Simulation summary

A thin (100)-oriented layer of Mn2AlSi (about 8 Å thick (on the ordered crystal's own axes)) was studied in PBEsol, where its work function equals 4.63 eV.

Within HSE06, ZrAuIn(11-20) surface in P63mc (4.6 Å film) is found to have a work function of 4.38 eV.

Within PBEsol, LaPt2B2C(100) surface in I4/mmm (5.8 Å film) is found to have a work function of 4.19 eV.

Within SOGGA, the (110) surface of La4Pd2Sn5 in C2/m (8.6 Å film) is found to have a work function of 3.75 eV.

Within rev-vdW-DF2, the (010) surface of Mg2Pt3Pd8 in P-1 (5.9 Å film) is found to have a work function of 4.48 eV.

Within HSE06, a (10-10) film of Ag5Al (about 9 Å thick ({11-20} on the underlying hexagonal axes), with Au for the outermost Ag) is found to have a work function of 4.84 eV.

TaCuZn2(110) surface in P4mm (7.9 Å film) was studied in rev-vdW-DF2, where its work function equals 4.55 eV.

A (101) film of Hf5AlPb2 (about 7 Å thick) was studied in HSE06, where its work function equals 3.63 eV.

Within r2SCAN, RhCu2(0001) surface in P-3m1 (12.5 Å film) is found to have a work function of 5.00 eV.

Within MS-PBEl, the (110) surface of ZrTiCoPd in P4mm (8.3 Å film) is found to have a work function of 3.74 eV.

The (001) surface of YSc2N3 in P4/nmm (13.8 Å film) was studied in PBEsol, where its work function equals 2.71 eV.

Within HISS+SOC, CaLaS2(110) surface in P4/mmm (14.3 Å film) is found to have a work function of 1.79 eV.